compound & space group & functional & electronic permittivity by r2SCAN \\
\hline
InCsO2 & #33 & DFT-r2SCAN & 3.49 \\
Si3P2 & #74 & DFT-r2SCAN & 8.29 \\
layered perovskite TiLaKO4 & - & DFT-r2SCAN & 4.18 \\
Na5Br2Cl3 & R-3m & DFT-r2SCAN & 2.55 \\